Calculated properties

A Br_O center (4-fold site) in monoclinic yttrium niobate (substitution level 1/16) was studied in WC (remark: doubtful: it includes the strain energy of another functional's geometry), where its substitutional energy equals 5.48 eV.
Within r2SCAN+rVV10, an Ir_Mg center in LiNbO3-type magnesium metatitanate (substitution level 1/8) (remark: doubtful: it includes the strain energy of another functional's geometry) is found to have a substitutional energy of 7.13 eV.
A Bi_Zr center in PbZr₂Ba₃O₉ in P3̄m1, trigonal (substitution level 1/6) was studied in r2SCAN+rVV10, where its substitutional energy equals 8.73 eV.
Within SevenNet-l3i5 (machine-learned potential), a N_C center in Si₃C in P6̄m2, hexagonal (substitution level 1/8) is found to have a substitutional energy of 0.11 eV.
A Mn_Nb center (8-fold site) in pentaniobium trisilicide (Nb₅Si₃) in P6₃/mcm, hexagonal (substitution level 1/20) was studied in DFT-PBEsol, where its substitutional energy equals 0.53 eV.
A Te_As center (next to 3 Al and 1 In) in Al₃In₄As₇ in Imm2, orthorhombic (substitution level 1/14) was studied in DFT (LDA) (remark: doubtful: it includes the strain energy of another functional's geometry), where its substitutional energy equals 0.83 eV.
A Cs_Ba center (site 1 of 3) in Ga₂Ba₆O in P2₁/c, monoclinic (substitution level 1/24) was studied in r2SCAN+SOC (remark: doubtful: it includes the strain energy of another functional's geometry), where its substitutional energy equals 0.93 eV.
A Zn_Ni center (site 4 of 4) in Al₆Ni₄CoRh in Pmm2, orthorhombic (substitution level 1/8) was studied in BEEF-vdW (remark: doubtful: it includes the strain energy of another functional's geometry), where its substitutional energy equals 1.49 eV.
Within WC, an Ag_Cu center in Al₆Cu₂Ru in P3̄m1, trigonal (substitution level 1/8) (remark: doubtful: it includes the strain energy of another functional's geometry) is found to have a substitutional energy of 0.35 eV.
Be substituting for Ni in NiSi2 in Fm-3m (1 in 8) was studied in DFT-r2SCAN, where its substitutional energy equals 2.27 eV.
Mn substituting for Pt in Y3Pt2AuZn3 in P31m (1 in 6) was studied in DFT-r2SCAN, where its substitutional energy equals 3.05 eV.
Within PET-OMAD-S (machine-learned potential), a Bi_Sn center (site 5 of 5) in Sn₅Ge₃Si₄ in Pm, monoclinic (substitution level 1/10) is found to have a substitutional energy of 0.59 eV.
Within DFT-PBEsol, a Ge_O center in rhombohedral barium titanium oxide (substitution level 1/21) is found to have a substitutional energy of 9.42 eV.
Within DFT-r2SCAN, a Lu_Y center (next to 4 P) in Y₄AsP₂ in P2₁/m, monoclinic (substitution level 1/16) is found to have a substitutional energy of 0.34 eV.
An Al_Sn center in A15 SnTa₃ (substitution level 1/16) was studied in DFT-HSE06, where its substitutional energy equals -0.05 eV.
Within r2SCAN+rVV10, an Ir_Rh center in Rh₄YCaGe₄ in Cmmm, orthorhombic (substitution level 1/12) is found to have a substitutional energy of 0.31 eV.
Within PET-OMAD-S (machine-learned potential), a Hg_Ga center in TlSe-type GaInSe₂ in I4/mcm, tetragonal (substitution level 1/8) is found to have a substitutional energy of 1.19 eV.
Within DFT-HSE06, Ga substituting for Pd in B2 PdAl in Pm-3m (1 in 16) is found to have a substitutional energy of 2.14 eV.
Within DFT-HSE06, Ge substituting for Sn in Mg3RuPd2Sn3 in P-62m (1 in 9) is found to have a substitutional energy of 0.06 eV.
A Mg_In center (site 2 of 2) in AlIn₄Sb₅ in F222, orthorhombic (substitution level 1/12) was studied in DFT (LDA) (remark: doubtful: it includes the strain energy of another functional's geometry), where its substitutional energy equals 0.14 eV.
Within DFT-r2SCAN, a Hf_Sc center in AlScLu₂O₆ in R3, rhombohedral (substitution level 1/4) is found to have a substitutional energy of 1.74 eV.
A C_N center (next to 1 Al, 1 In and 4 Sc) in AlIn₂Sc₅N₈ in C222, orthorhombic (substitution level 1/16) was studied in DFT-r2SCAN, where its substitutional energy equals 3.88 eV.
A Br_S center in stannite-type HgCu₂GeS₄ (substitution level 1/16) was studied in SG4 (remark: doubtful: it includes the strain energy of another functional's geometry), where its substitutional energy equals 0.87 eV.
An In_Al center in AlPd₄Ca₂Ge₃ in P4̄m2, tetragonal (substitution level 1/4) was studied in PET-OMAD-S (machine-learned potential), where its substitutional energy equals 0.57 eV.